Computed values

compound, symmetry, functional, remark, heat of formation [eV per atom]
Sc2NiAg, P4/mmm, BEEF-vdW, -, -0.38
Mn6MoW2, Fmmm, DFT-PBEsol, doubtful: it relaxed to a cell whose proportions differ from the given one's by over 8%, 0.14
RbBeCl3, "Cmc21, #36", PBEsol+D3(BJ), doubtful: it includes the strain energy of another functional's geometry, -1.81
WTlOI3Br, "Cm, #8", rVV10, -, -1.04
Zr2VN, "Immm, #71", DFT-PBEsol, -, -0.91
Sr2NiCu, "R3m, #160", rSCAN, doubtful: it includes the strain energy of another functional's geometry, -0.04
Hf2CN4, "P-3m1, #164", DFT-PBEsol, -, -1.18
Ga3AlP3Sb, Amm2, WC, -, -0.32
ordered CuTa0.75Nb0.25O3, "C2, #5", DFT (r2SCAN), -, -2.24
TiTa2W5, "I4/mmm, #139", mBEEF, -, -0.08
orthorhombic ZnSiN2, -, optB88-vdW, doubtful: it includes the strain energy of another functional's geometry, -1.06
Ag2HgCl2Br2, "C2, #5", DFT (r2SCAN), -, -0.61
TiNbCo10, C2/m, SOGGA11, doubtful: it includes the strain energy of another functional's geometry, -0.10
MgPt2Zn2Ga2, "R-3m, #166", TM, doubtful: it includes the strain energy of another functional's geometry, -0.50
V3CrB8, P6/mmm, DFT (r2SCAN), -, -0.67
BaZn2P2, I4/mmm, DFT (r2SCAN), -, -0.82
Zn2SnO4, Cmmm, RPA@r2SCAN, -, -1.77
ordered CGe0.5Si3.5, "R3m, #160", SCAN+rVV10, doubtful: it includes the strain energy of another functional's geometry, 0.30
PtAu2Zn, "P4/mmm, #123", WC, -, -0.26
CsAcTeSe, "R3m, #160", LAK, -, -1.87
LaAuGe, "P-6m2, #187", optPBE-vdW, -, -0.86
TaMo2, "Cmcm, #63", r2SCAN+rVV10, doubtful: it includes the strain energy of another functional's geometry, -0.17
In6N4PAs, "P3m1, #156", DFT (r2SCAN), -, -0.02
LaPd2Al3, P6/mmm, MACE-MPA-0 (machine-learned potential), -, -0.84